At the ωB97M-V/SMD//B3LYP-D4 with no outer waters level, the aqueous conversion of [AsO2(HPO4)(OH)]²⁻ (tetrahedral, singlet, ligand bound by 1 phosphoryl O, protonated at phosphoryl O) to [AsO(HPO4)(OH)3]²⁻ (trigonal bipyramidal, singlet, ligand bound by 1 phosphoryl O, protonated at phosphoryl O) (balanced by liquid water; ligand, in any protonation state: phosphate) (remark: not checked against measurements) shows a ΔG⦵ at 25 °C of 22.7 kJ mol⁻¹. According to ωB97M-V/SMD//B3LYP-D4 with 12 explicit outer waters and a learned potential's vibrations, the aqueous conversion of [Hf(C2H5O2)(OH)(H2O)6]²⁺ (dodecahedral, singlet, ligand bound by 1 alcohol O, protonated at alcohol O) to [Hf(C2H5O2)(OH)(H2O)5]²⁺ (pentagonal bipyramidal, singlet, ligand bound by 1 alcohol O, protonated at alcohol O) (balanced by liquid water; ligand, in any protonation state: ethylene glycol) (remark: not checked against measurements; unsure by about 10 kJ/mol) has a ΔG⦵ at 25 °C of 13.0 kJ mol⁻¹. At the ωB97M-V/SMD//B3LYP-D4 with no outer waters level, the aqueous conversion of [Cd(C10H12N2O8)(H2O)]²⁻ (distorted pentagonal bipyramidal, singlet, ligand bound by 2 amine N and 4 carboxyl O) to [Cd(C10H12N2O8)]²⁻ (octahedral, singlet, ligand bound by 2 amine N and 4 carboxyl O) (balanced by liquid water; ligand, in any protonation state: ethylenediaminetetraacetate) (remark: not checked against measurements) shows a ΔG⦵ at 25 °C of 2.9 kJ mol⁻¹. At the ωB97M-V/SMD//B3LYP-D4 with no outer waters level, the aqueous conversion of [Ba(NO3)(H2O)8]⁺ (capped square antiprismatic, singlet, ligand bound by 1 O) to [Ba(NO3)(H2O)7]⁺ (capped square antiprismatic, singlet, ligand bound by 2 O) (balanced by liquid water; ligand, in any protonation state: nitrate) (remark: not checked against measurements) shows a ΔG⦵ at 25 °C of -14.0 kJ mol⁻¹. According to ωB97M-V/SMD//B3LYP-D4 with no outer waters, the aqueous conversion of [Cu(C10H13N2O8)(H2O)]²⁻ (distorted tetrahedral, singlet, ligand bound by 1 amine N and 2 carboxyl O, protonated at amine N) to [Cu(C10H13N2O8)]²⁻ (tetrahedral, singlet, ligand bound by 1 amine N and 3 carboxyl O, protonated at amine N) (balanced by liquid water; ligand, in any protonation state: ethylenediaminetetraacetate) (remark: not checked against measurements) has a ΔG⦵ at 25 °C of -4.4 kJ mol⁻¹. According to ωB97M-V/SMD//B3LYP-D4 with no outer waters, the aqueous conversion of [TeO2(H3SiO4)(OH)3]²⁻ (octahedral, singlet, ligand bound by 1 O, protonated at O ×3) to [TeO(H2SiO4)(OH)4]²⁻ (octahedral, singlet, ligand bound by 1 O, protonated at O ×2) (balanced by liquid water; ligand, in any protonation state: silicate) (remark: not checked against measurements) has a ΔG⦵ at 25 °C of 5.0 kJ mol⁻¹. According to LC-ωPBE-D3(BJ)/SMD//B3LYP-D4 with no outer waters, the aqueous conversion of [Cu(C6H4O2)2]³⁻ (roughly seesaw, singlet, ligand bound by 4 phenolic O) to [Cu(C6H4O2)2]³⁻ (T-shaped, singlet, ligand bound by 3 phenolic O) (ligand, in any protonation state: catecholate) (remark: not checked against measurements) has a ΔG⦵ at 25 °C of -3.4 kJ mol⁻¹. At the LC-ωPBE-D3(BJ)/SMD//B3LYP-D4 with no outer waters level, the aqueous conversion of [CdBr(H2O)5]⁺ (distorted octahedral, singlet) to [CdBr(H2O)3]⁺ (tetrahedral, singlet) (balanced with H2O(l)) (remark: not checked against measurements) shows a ΔG⦵ at 25 °C of 6.1 kJ mol⁻¹. According to LC-ωPBE-D3(BJ)/SMD//B3LYP-D4 with no outer waters, the aqueous conversion of [Zr(C3H3O4)(OH)(H2O)4]²⁺ (pentagonal bipyramidal, singlet, ligand bound by 2 carboxyl O, protonated at carboxyl O) to [Zr(C3H3O4)(OH)(H2O)5]²⁺ (dodecahedral, singlet, ligand bound by 2 carboxyl O, protonated at carboxyl O) (balanced by liquid water; ligand, in any protonation state: malonate) (remark: not checked against measurements) has a ΔG⦵ at 25 °C of 10.9 kJ mol⁻¹. At the r2SCAN-D4/SMD//B3LYP-D4 with no outer waters level, the aqueous conversion of [Ce(P2O7)(H2O)6]⁻ (square antiprismatic, doublet, ligand bound by 2 phosphoryl O) to [Ce(P2O7)(H2O)5]⁻ (dodecahedral, doublet, ligand bound by 3 phosphoryl O) (balanced by liquid water; ligand, in any protonation state: pyrophosphate) (remark: not checked against measurements; Ce's f orbital was held fixed, which can move it by several kJ/mol) shows a ΔG⦵ at 25 °C of 12.0 kJ mol⁻¹. At the ωB97M-V/SMD//B3LYP-D4 with no outer waters level, the aqueous conversion of [Cd(C2H4NO2)2(H2O)2] (distorted octahedral, singlet, ligand bound by 2 amine N and 2 carboxyl O) to [Cd(C2H4NO2)2(H2O)] (trigonal bipyramidal, singlet, ligand bound by 2 amine N and 2 carboxyl O) (balanced by liquid water; ligand, in any protonation state: glycinate) (remark: not checked against measurements) shows a ΔG⦵ at 25 °C of 3.5 kJ mol⁻¹. At the ωB97M-V/SMD//B3LYP-D4 with no outer waters level, the aqueous conversion of [Mn(C2O4)2(H2O)2]²⁻ (distorted octahedral, sextet, ligand bound by 4 carboxyl O) to [Mn(C2O4)2(H2O)3]²⁻ (octahedral, sextet, ligand bound by 3 carboxyl O) (balanced by liquid water; ligand, in any protonation state: oxalate) (remark: not checked against measurements) shows a ΔG⦵ at 25 °C of 26.6 kJ mol⁻¹. According to ωB97M-V/SMD//B3LYP-D4 with 12 explicit outer waters and a learned potential's vibrations, the aqueous conversion of [Co(C2H7NO)2(H2O)2]³⁺ (octahedral, singlet, ligand bound by 2 alcohol OH and 2 amine N, protonated at coordinated alcohol O ×2) to [Co(C2H7NO)2(H2O)3]³⁺ (octahedral, singlet, ligand bound by 1 alcohol OH and 2 amine N, protonated at alcohol O and coordinated alcohol O) (balanced by liquid water; ligand, in any protonation state: ethanolamine) (remark: not checked against measurements; unsure by about 10 kJ/mol) has a ΔG⦵ at 25 °C of 46.0 kJ mol⁻¹. According to PBE0-D3(BJ)/SMD//B3LYP-D4 with no outer waters, the aqueous conversion of [Al(C2H4NO2)(H2O)4]²⁺ (octahedral, singlet, ligand bound by 1 amine N and 1 carboxyl O) to [Al(C2H5NO2)(OH)(H2O)3]²⁺ (trigonal bipyramidal, singlet, ligand bound by 1 carboxyl O, protonated at amine N) (balanced by liquid water; ligand, in any protonation state: glycinate) (remark: not checked against measurements) has a ΔG⦵ at 25 °C of 19.5 kJ mol⁻¹. According to PBE0-D3(BJ)/SMD//B3LYP-D4 with no outer waters, the aqueous conversion of [VF(OH)3(H2O)]⁻ (trigonal bipyramidal, triplet) to [VF(OH)3]⁻ (tetrahedral, triplet) (balanced with H2O(l)) (remark: not checked against measurements) has a ΔG⦵ at 25 °C of 13.1 kJ mol⁻¹. According to PBE0-D3(BJ)/SMD//B3LYP-D4 with no outer waters, the aqueous conversion of [Pb(C3H4N2)2(H2O)4]²⁺ (distorted pentagonal pyramidal, singlet, ligand bound by 2 ring N, protonated at ring N ×2) to [Pb(C3H4N2)2(H2O)3]²⁺ (square pyramidal, singlet, ligand bound by 2 ring N, protonated at ring N ×2) (balanced by liquid water; ligand, in any protonation state: pyrazole) (remark: not checked against measurements) has a ΔG⦵ at 25 °C of -15.7 kJ mol⁻¹. At the PBE0-D3(BJ)/SMD//B3LYP-D4 with no outer waters level, the aqueous conversion of [Cd(SO4)(OH)(H2O)3]⁻ (distorted trigonal bipyramidal, singlet, ligand bound by 1 sulfuryl O) to [Cd(SO4)(OH)(H2O)2]⁻ (tetrahedral, singlet, ligand bound by 1 sulfuryl O) (balanced by liquid water; ligand, in any protonation state: sulfate) (remark: not checked against measurements) shows a ΔG⦵ at 25 °C of -1.3 kJ mol⁻¹. According to PBE0-D3(BJ)/SMD//B3LYP-D4 with no outer waters, the aqueous conversion of [Hf(C2H5O2)(OH)5]²⁻ (octahedral, singlet, ligand bound by 1 alcohol O, protonated at alcohol O) to [Hf(C2H4O2)(OH)4]²⁻ (octahedral, singlet, ligand bound by 2 alcohol O) (balanced by liquid water; ligand, in any protonation state: ethylene glycol) (remark: not checked against measurements) has a ΔG⦵ at 25 °C of -4.2 kJ mol⁻¹. According to r2SCAN-D4/SMD//B3LYP-D4 with no outer waters, the aqueous conversion of [Ce(C6H4NO2)(H2O)7]²⁺ (capped square antiprismatic, doublet, ligand bound by 1 carboxyl O and 1 ring N) to [Ce(C6H4NO2)(H2O)5]²⁺ (pentagonal bipyramidal, doublet, ligand bound by 1 carboxyl O and 1 ring N) (balanced by liquid water; ligand, in any protonation state: picolinate) (remark: not checked against measurements; Ce's f orbital was held fixed, which can move it by several kJ/mol) has a ΔG⦵ at 25 °C of 9.3 kJ mol⁻¹. At the LC-ωPBE-D3(BJ)/SMD//B3LYP-D4 with no outer waters level, the aqueous conversion of [Bi(H3SiO4)(OH)(H2O)5]⁺ (distorted pentagonal bipyramidal, singlet, ligand bound by 1 O, protonated at O ×3) to [Bi(H3SiO4)(OH)(H2O)4]⁺ (pentagonal pyramidal, singlet, ligand bound by 1 O, protonated at O ×3) (balanced by liquid water; ligand, in any protonation state: silicate) (remark: not checked against measurements) shows a ΔG⦵ at 25 °C of -14.4 kJ mol⁻¹. At the ωB97M-V/SMD//B3LYP-D4 with 12 explicit outer waters and a learned potential's vibrations level, the aqueous conversion of [Ce(C2H3O2)3(H2O)4] (tricapped trigonal prismatic, doublet, ligand bound by 5 carboxyl O) to [Ce(C2H3O2)3(H2O)5] (capped square antiprismatic, doublet, ligand bound by 4 carboxyl O) (balanced by liquid water; ligand, in any protonation state: acetate) (remark: not checked against measurements; unsure by about 10 kJ/mol) shows a ΔG⦵ at 25 °C of 12.0 kJ mol⁻¹. According to ωB97M-V/SMD//B3LYP-D4 with 12 explicit outer waters and a learned potential's vibrations, the aqueous conversion of [CeF3(OH)(H2O)3] (capped trigonal prismatic, singlet) to [CeF3(OH)(H2O)3] (pentagonal bipyramidal, singlet) (remark: not checked against measurements; unsure by about 10 kJ/mol) has a ΔG⦵ at 25 °C of 42.0 kJ mol⁻¹. At the PBE0-D3(BJ)/SMD//B3LYP-D4 with no outer waters level, the aqueous conversion of [Bi(H3SiO4)2(H2O)3]⁺ (roughly square pyramidal, singlet, ligand bound by 2 O, protonated at O ×6) to [Bi(H3SiO4)2(H2O)2]⁺ (seesaw, singlet, ligand bound by 2 O, protonated at O ×6) (balanced by liquid water; ligand, in any protonation state: silicate) (remark: not checked against measurements) shows a ΔG⦵ at 25 °C of 13.4 kJ mol⁻¹. At the LC-ωPBE-D3(BJ)/SMD//B3LYP-D4 with no outer waters level, the aqueous conversion of [Cd(C4H4O6)(H2O)5] (capped trigonal prismatic, singlet, ligand bound by 1 alcohol OH and 1 carboxyl O, protonated at alcohol O and coordinated alcohol O) to [Cd(C4H4O6)(H2O)4] (octahedral, singlet, ligand bound by 2 carboxyl O, protonated at alcohol O ×2) (balanced by liquid water; ligand, in any protonation state: L-tartrate) (remark: not checked against measurements) shows a ΔG⦵ at 25 °C of -13.7 kJ mol⁻¹.